First-principles data

tetragonal Pt3Ge(112)/cubic ScAs(100) / r²SCAN+rVV10 / ideal work of separation 2.00 J m-2 / smallest cross-interface atomic separation 2.35 Å / V_CPD 0.64 eV
hexagonal YCuO2(10-10)/α-SrBr2(100) / r²SCAN+rVV10 / ideal work of separation 0.98 J m-2 / smallest cross-interface atomic separation 2.50 Å / interface dipole -0.99 eV
F-43m BAs(111)B on P-62m CaAgP(0001) / r²SCAN+rVV10 / ideal work of separation 1.15 J m-2 / smallest cross-interface atomic separation 2.38 Å
SiC(110) [F-43m]/rhombohedral ZnSnF6(01-12) / r²SCAN+rVV10 / ideal work of separation 1.90 J m-2 / smallest cross-interface atomic separation 1.64 Å / interface dipole -0.15 eV
A15 Cr3Si(100)/hexagonal TaB2(10-12) / r²SCAN+rVV10 / ideal work of separation 4.37 J m-2 / smallest cross-interface atomic separation 2.12 Å / V_CPD -0.12 eV
cubic PbSe(111)/orthorhombic SrH2(001) / r²SCAN+rVV10 / ideal work of separation 0.44 J m-2 / smallest cross-interface atomic separation 2.17 Å / interface dipole 0.99 eV
tetragonal Cu2ZnSnSe4(100)/tetragonal Ba4As2O(001) / r²SCAN+rVV10 / ideal work of separation 1.14 J m-2 / smallest cross-interface atomic separation 2.42 Å / interface dipole 1.43 eV
tetragonal Ti5Si4(100)/InSe(0001) [P-6m2] / r²SCAN+rVV10 (remark: this method failed a lab check: work of separation) / ideal work of separation 1.41 J m-2